r²SCAN gives B at the coincidence interface of Ru(0001) with β-Si₃N₄(0001) (one solute atom per 1.58 nm², matched at 25:3 surface cells, rotated by 30°, Si3N4 strained by 2.6% and 2.6%) (remark: not checked against measurements; an idealized interface, with no sites tried inside the Si3N4; a lower, rearranged form isn't counted; the fracture surfaces are metastable; includes a transfer of charge that parted faces wouldn't have) a surface segregation energy of an interstitial solute from bulk Ru onto the Si₃N₄ fracture surface (< 0 when bound) of -1.29 eV.